Calculations on the gas-phase dissociative ionization e⁻ + CBr2I → CBrI⁺ + Br + 2 e⁻ with PBE0-D3(BJ)//ωB97X-D3(BJ) (remark: not checked against measurements) yield an E$_{th}$ (thermochemical, 0 K) of 10.89 eV. Calculations on the gas-phase dissociative electron attachment e⁻ + BMeI2 → BI2 + CH3⁻ with B2GP-PLYP-D3(BJ)//ωB97X-D3(BJ) (remark: not checked against measurements) yield an E$_{th}$ (thermochemical, 0 K) of 4.34 eV. With CCSD(T)//ωB97X-D3(BJ), we obtain for the gas-phase dissociative electron attachment e⁻ + GaH(OiPr) → GaH⁻ + OiPr (remark: not checked against measurements) an E$_{th}$ (thermochemical, 0 K) of 2.33 eV. Calculations on the gas-phase dissociative ionization e⁻ + mmp → CH3OCH2C(CH3)2 + O⁺ + 2 e⁻ (parent molecule: 1-methoxy-2-methyl-2-propoxyl radical) with B2GP-PLYP-D3(BJ)//ωB97X-D3(BJ) (remark: not checked against measurements) yield an E$_{th}$ (thermochemical, 0 K) of 17.47 eV. With B2GP-PLYP-D3(BJ)//ωB97X-D3(BJ), we obtain for the gas-phase dissociative ionization e⁻ + SnCl2(NEtMe) → SnCl(NEtMe)⁺ + Cl + 2 e⁻ (remark: not checked against measurements) an E$_{th}$ (thermochemical, 0 K) of 9.94 eV. With ωB97M-V//ωB97X-D3(BJ), we obtain for the gas-phase ion-pair formation e⁻ + HfF(NMe2)2 → HfF(NMe2)⁺ + NMe2⁻ + e⁻ (remark: not checked against measurements) an E$_{th}$ (thermochemical, 0 K) of 9.85 eV. Calculations on the gas-phase dissociative electron attachment e⁻ + MoMe(CO)2 → MoMe(CO)⁻ + CO with r2SCAN-D4//ωB97X-D3(BJ) (remark: not checked against measurements; a ground state's spin is unsure) yield an E$_{th}$ (thermochemical, 0 K) of 1.09 eV. With r2SCAN-D4//ωB97X-D3(BJ), we obtain for I⁻ formation via the gas-phase ion-pair process AuI + e → I⁻ + Au⁺ + e (remark: not checked against measurements; includes a large, rough spin-orbit shift) an E$_{th}$ (thermochemical, 0 K) of 9.04 eV.